{"formula": "gas-phase reaction Ca(OiPr)2 → Ca(OiPr) + OiPr", "xc": "a collision-limit estimate on CCSD(T)//PBE0-D3(BJ)", "remark": "not checked against measurements", "upper-limit estimate of log10(k_∞ / s⁻¹) at T = 200 °C": -27.4, "upper-limit estimate of log10(k_∞ / s⁻¹) at T = 300 °C": -19.4, "upper-limit estimate of log10(k_∞ / s⁻¹) at T = 400 °C": -13.8}
{"formula": "gas-phase reaction Cu(acac)(NMe3) → Cu(acac) + NMe3", "case": "acac: acetylacetonato", "xc": "a collision-limit estimate on r2SCAN-D4//PBE0-D3(BJ)", "remark": "not checked against measurements", "upper-limit estimate of log10(k_∞ / s⁻¹) at T = 200 °C": 3.4, "upper-limit estimate of log10(k_∞ / s⁻¹) at T = 300 °C": 6.0, "upper-limit estimate of log10(k_∞ / s⁻¹) at T = 400 °C": 7.9}
{"formula": "gas-phase reaction VOCl3 → VCl3 + O", "xc": "a collision-limit estimate on ωB97M-V//PBE0-D3(BJ)", "remark": "not checked against measurements; unsure, as CCSD(T) disagrees", "upper-limit estimate of log10(k_∞ / s⁻¹) at T = 200 °C": -35.7, "upper-limit estimate of log10(k_∞ / s⁻¹) at T = 300 °C": -26.3, "upper-limit estimate of log10(k_∞ / s⁻¹) at T = 400 °C": -19.8}
{"formula": "gas-phase reaction InMe2(CH2tBu) → InMe2 + CH2tBu", "xc": "a collision-limit estimate on PBE0-D3(BJ)", "remark": "not checked against measurements", "upper-limit estimate of log10(k_∞ / s⁻¹) at T = 200 °C": -6.9, "upper-limit estimate of log10(k_∞ / s⁻¹) at T = 300 °C": -2.2, "upper-limit estimate of log10(k_∞ / s⁻¹) at T = 400 °C": 1.1}
{"formula": "the gas-phase reaction Sn(allyl)Me3 → SnMe3 + allyl", "xc": "a collision-limit estimate on ωB97M-V//PBE0-D3(BJ)", "remark": "not checked against measurements", "upper-limit estimate of log10(k_∞ / s⁻¹) at T = 200 °C": -6.8, "upper-limit estimate of log10(k_∞ / s⁻¹) at T = 300 °C": -2.4, "upper-limit estimate of log10(k_∞ / s⁻¹) at T = 400 °C": 0.7}
{"formula": "gas-phase reaction Co(MeCp)(chd) → Co(MeCp) + chd", "case": "chd: 1,3-cyclohexadiene", "xc": "a collision-limit estimate on ωB97M(2)//PBE0-D3(BJ)", "remark": "not checked against measurements; far from the other functionals", "upper-limit estimate of log10(k_∞ / s⁻¹) at T = 200 °C": -27.6, "upper-limit estimate of log10(k_∞ / s⁻¹) at T = 300 °C": -19.1, "upper-limit estimate of log10(k_∞ / s⁻¹) at T = 400 °C": -13.2}
{"formula": "gas-phase reaction Sc(EtCp)3 → Sc(EtCp)2 + EtCp", "xc": "a collision-limit estimate on PBE0-D3(BJ)", "remark": "not checked against measurements", "upper-limit estimate of log10(k_∞ / s⁻¹) at T = 200 °C": -10.1, "upper-limit estimate of log10(k_∞ / s⁻¹) at T = 300 °C": -4.7, "upper-limit estimate of log10(k_∞ / s⁻¹) at T = 400 °C": -0.8}
{"formula": "gas-phase reaction SbBr3 → SbBr2 + Br", "xc": "a collision-limit estimate on r2SCAN-D4//PBE0-D3(BJ)", "remark": "not checked against measurements", "upper-limit estimate of log10(k_∞ / s⁻¹) at T = 200 °C": -12.9, "upper-limit estimate of log10(k_∞ / s⁻¹) at T = 300 °C": -7.7, "upper-limit estimate of log10(k_∞ / s⁻¹) at T = 400 °C": -4.0}